Calculated properties

## COH adsorbed on the Al/Ni-terminated NiAl(110) surface
rev-vdW-DF2 results
minimum adsorbate–surface C–Ni distance: 1.91 angstrom
minimum adsorbate–surface C–Al distance: 2.22 angstrom
r(C–O) within the adsorbate: 1.38 angstrom
r(O–H) within the adsorbate: 0.98 angstrom

## adsorbed CHNC on the Ni-terminated (100) surface of δ-Ni₂Si (axis convention b < a < c)
rev-vdW-DF2 results
minimum adsorbate–surface C–Ni distance: 1.89 angstrom
longest intra-adsorbate C-N bond length: 1.34 angstrom
r(C–H) within the adsorbate: 1.10 angstrom

## acac adsorbed on Ni(111), acac: acetylacetonate
rev-vdW-DF2 results
minimum adsorbate–surface C–Ni distance: 2.00 angstrom
minimum adsorbate–surface O–Ni distance: 1.96 angstrom
maximum C-C bond length within the adsorbate: 1.51 angstrom
r(C–O) within the adsorbate: 1.35 angstrom